Computed values

MnInO3 (R3) by r²SCAN+U => formation energy per atom -1.9 eV per atom
LiBaCl3 (Ama2) by BEEF-vdW => D_calc 3.05 g/cm^3
Bi3Ni4S3 (P21/m) by r²SCAN+rVV10 => formation energy per atom -0.3 eV per atom
TlIrOCl4 (C2/m) by vdW-DF3-opt2 => computed bandgap energy 0.0 eV